First-principles data

formula; symmetry; system; functional; result
orthorhombic perovskite O₃SrZr; Pnma; +2% biaxial strain in the (001) plane; PET-OMat-S (machine-learned potential); "energy relative to the unstrained cell 9.042 meV/atom; mean in-plane stress, positive in tension 4.995 GPa"
Mg2SeTe; R-3m; -2.4% biaxial strain in the (0001) plane, other dimensions held; WC; "energy relative to the unstrained cell 11.41 meV/atom; mean in-plane stress, positive in tension -3.443 GPa"
F₆Li₂Ti; P3̄1m; +2.25% shear strain between [0001] and [1-100]; PBEsol; "energy relative to the unstrained cell 0.687 meV/atom; shear stress 0.961 GPa"
Al₃As₂InP₂; R3m; +1% biaxial strain in the (0001) plane; SevenNet-0 (machine-learned potential); "energy relative to the unstrained cell 1.969 meV/atom; mean in-plane stress, positive in tension 1.326 GPa"
perovskite AlCTi₃; -; -1.2% biaxial strain in the (001) plane; PET-MAD-S 1.6 (machine-learned potential); "energy relative to the unstrained cell 3.962 meV/atom; mean in-plane stress, positive in tension -3.751 GPa"
BaCdOPo; P6₃mc; +1.5% biaxial strain in the (10-10) plane; r2SCAN; "energy relative to the unstrained cell 2.377 meV/atom; mean in-plane stress, positive in tension 0.840 GPa"
Ba2ZrTiO6; Fm-3m; -1.5% uniaxial strain along [111]; MACE-MPA-0 (machine-learned potential); "energy relative to the unstrained cell 2.338 meV/atom; uniaxial stress, positive in tension -3.533 GPa"
BiGeTe₃; R3̄; +1.5% uniaxial strain along [1-100]; PET-OMat-S+D3(BJ) (machine-learned potential); "energy relative to the unstrained cell 0.771 meV/atom; uniaxial stress, positive in tension 0.521 GPa"
CuNiSi₂Zr; I4̄m2; -2.4% uniaxial strain along [100]; SevenNet-l3i5 (machine-learned potential); "energy relative to the unstrained cell 2.904 meV/atom; uniaxial stress, positive in tension -2.650 GPa"
AgGaGeSe₄; I4̄; +2.4% uniaxial strain along [100]; PBEsol; "energy relative to the unstrained cell 1.436 meV/atom; uniaxial stress, positive in tension 0.793 GPa"
GeSi5N8; F-43m; +0.8% uniaxial strain along [111]; PBEsol; "energy relative to the unstrained cell 1.166 meV/atom; uniaxial stress, positive in tension 5.454 GPa"
Al₇As₂Sb₅; R3m; -2% uniaxial strain along [11-20]; PET-OMAD-S (machine-learned potential); "energy relative to the unstrained cell 2.669 meV/atom; uniaxial stress, positive in tension -1.573 GPa"
MgCd2S3; P3m1; +2.4% biaxial strain in the (0001) plane; PET-OMAD-S (machine-learned potential); "energy relative to the unstrained cell 7.928 meV/atom; mean in-plane stress, positive in tension 2.202 GPa"
SnGe3Si6; Imm2; +1.5% biaxial strain in the (100) plane; r2SCAN; "energy relative to the unstrained cell 5.787 meV/atom; mean in-plane stress, positive in tension 2.735 GPa"
CHf₂N₄; P3̄m1; -1% uniaxial strain along [0001]; vdW-DF-cx; "energy relative to the unstrained cell 1.090 meV/atom; uniaxial stress, positive in tension -2.743 GPa"
Br₄K₂NaRb; P2/m; -1.5% biaxial strain in the (001) plane; r2SCAN; "energy relative to the unstrained cell 1.162 meV/atom; mean in-plane stress, positive in tension -0.358 GPa"
Ag₂S₄SnZn; I4̄2m; +1% biaxial strain in the (001) plane; PBEsol; "energy relative to the unstrained cell 0.767 meV/atom; mean in-plane stress, positive in tension 0.548 GPa"
Mg2GeO4; Fd-3m; +2% biaxial strain in the (001) plane, other dimensions held; PBEsol; "energy relative to the unstrained cell 9.274 meV/atom; mean in-plane stress, positive in tension 7.019 GPa"
Cd₂CuGaSe₄; I4̄; -1.2% biaxial strain in the (110) plane; PBEsol; "energy relative to the unstrained cell 2.135 meV/atom; mean in-plane stress, positive in tension -1.161 GPa"
AgK₂Sb; Cmcm; -1.5% uniaxial strain along [100]; PBEsol; "energy relative to the unstrained cell 0.894 meV/atom; uniaxial stress, positive in tension -0.586 GPa"
A-type La₂O₃; -; +2% uniaxial strain along [1-100], other dimensions held; PBEsol; "energy relative to the unstrained cell 4.079 meV/atom; uniaxial stress, positive in tension 4.083 GPa"
Cd₃S₂Se₄Zn₃; P3m1; +0.8% uniaxial strain along [1-100]; Stillinger-Weber (force field); "energy relative to the unstrained cell 0.436 meV/atom; uniaxial stress, positive in tension 0.738 GPa"
4H-Ag; -; +2% biaxial strain in the (0001) plane, other dimensions held; EAM (force field); "energy relative to the unstrained cell 9.636 meV/atom; mean in-plane stress, positive in tension 4.255 GPa"
CGe₂PbSi₂; P3m1; +3% biaxial strain in the (11-20) plane, other dimensions held; PET-OMat-S (machine-learned potential); "energy relative to the unstrained cell 18.97 meV/atom; mean in-plane stress, positive in tension 4.452 GPa"